| formula | system | functional | remark | average Lu bond length [angstrom] | min. Lu bond length [angstrom] | effective co-ordination number of lutetium | maximum lutetium offset with respect to its site in the ideal structure [angstrom] | average Ti bond length [angstrom] | min. Ti bond length [angstrom] |
|---|---|---|---|---|---|---|---|---|---|
| rutile TiO2 with 2 Lu_Ti and 1 V_O per 12-f.u. cell | most stable of the arrangements considered, mechanically free, symmetry Pm | r²SCAN+rVV10 | not checked against measurements; the rutile cell can't hold a distortion that may lower it | 2.169 | 2.133 | 6 | 0.14 | 1.922 | 1.744 |